Computed values

[LAK on r²SCAN geometries] a-InGaZnO4 obtained at a quenching rate of 270 K ps⁻¹, Zn atom (bonded to 4 O at 1.92 to 2.15 Å), undefected host, quenched structure no. 1 (remark: such values missed their lab check; a learned potential made the glass): quadrupole coupling C_Q of ⁶⁷Zn = 28.0 MHz